Q: What does r2SCAN meta-GGA give for Hf3GeO8 (#12) (remark: without LO-TO splitting)?
A: The top zone-centre optical mode is 810 1/cm.